## TaSn (space group P2_13, no. 198)
DFT-r2SCAN results
imaginary part of the dielectric constant due to interband transitions at 3 eV: 12
imaginary part of the dielectric constant due to interband transitions at 5 eV: 14

## Cs2NaTlBi2 (space group Ibam)
r2SCAN+rVV10 results
ΔHf: -0.47 eV per atom

## La2Si2O7 (space group P2_1/c, no. 14)
DFT-r2SCAN results
elastic tensor component C44: 45.5 GPa
elastic tensor component C55: 57.0 GPa
elastic tensor component C66: 58.7 GPa
elastic tensor component C15: -10.8 GPa
elastic tensor component C25: -18.8 GPa
elastic tensor component C35: 33.2 GPa

## Y2PtAu (space group Pmc2_1, no. 26)
DFT-r2SCAN results
CIELAB lightness L*: 73
CIE 1976 a* coordinate: 6
b*: 5
chroma in the CIE L*a*b* colour space: 8